DFT results

1. ordered Ba$_{0.5}$Sr$_{0.5}$TiO$_{3}$ in No. 44: PBEsol (remark: doubtful: it includes the strain energy of another functional's geometry) enthalpy of mixing ΔH$_{mix}$ from the Amm2 end members BaTiO$_{3}$ and SrTiO$_{3}$ 7.568 meV per atom